Computed values

| Compound | Symmetry | Case | Method | Remark | Result | experiment |
|---|---|---|---|---|---|---|
| ordered Cs0.75Rb0.25Cl0.25I0.75 | R-3m | +1% biaxial strain in the (10-10) plane | HSE06@PBE | - | calculated energy gap 4.68 eV | - |
| rutile SnO2 | P42/mnm | -2% biaxial strain in the (001) plane | GLLB-SC | - | calculated Eg^dir 2.821 eV | unstrained SnO2 (P42/mnm): band gap = 3.47 eV (298 K) |
| TaMnNiAl | F-43m | - | r²SCAN | - | near-Fermi-level density of states (DOS, window half-width ≈ 0.2 eV) 0.695 states/eV per atom; average vF 3.111 10⁵ m/s | - |
| tungsten trioxide | Cmcm | +2.4% biaxial strain in the (010) plane | vdW-DF-cx | - | total energy per atom referenced to zero strain 16.54 meV atom⁻¹; mean in-plane normal stress in the tension-positive convention 7.816 GPa | - |
| CsCdVF6 | Imma | - | PBE+U | - | ΔEf -3.00 eV atom⁻¹ | - |
| YInTe2Cl2 | - | sheet, +4.8% biaxial strain in its plane | revPBE | doubtful | conduction band minimum below the vacuum level 4.02 eV | - |
| MoPBr | P-6m2 | - | LAK | - | near-Fermi-level density of states (DOS, window half-width ≈ 0.2 eV) 1.101 states/eV per atom | - |
| Sn2GeTe3 | P-3m1 | +1.6% uniaxial strain along [1-100] | GGA-PBE | - | total energy per atom referenced to zero strain 1.369 meV atom⁻¹; uniaxial stress σ (positive in tension) 0.952 GPa | - |
| Sc2YN3 | Immm | - | optB88-vdW | - | ΔEf -2.15 eV atom⁻¹ | - |
| ordered InGa0.5Al0.5S3 | Cm | - | GGA-PBEsol | - | V/N 21.8 Å^3/atom | - |
| ordered Cd0.5Zn0.5Te | P3m1 | - | PW91 | - | calculated Eg^dir 0.646 eV | - |
| BiSc2N3 | Immm | - | GGA-PBE | - | me* 0.72 m_e | - |